DFT results

an O vacancy with added H near the interface of amorphous Al2O3 on bixbyite In2O3(001), 2.4 Å into the bixbyite In2O3 from interface 1 | r²SCAN (remark: one site in one model; the passivant doesn't stay bonded at the defect; its depth differs with its charge; not checked against measurements) | binding energy (positive if bound) relative to interstitial H 7.3 Å into the bixbyite In2O3 (Fermi level at the VBM of bixbyite In2O3) -0.05 eV | binding energy (positive if bound) relative to interstitial H 7.3 Å into the bixbyite In2O3 (Fermi level at mid-gap of bixbyite In2O3) -0.05 eV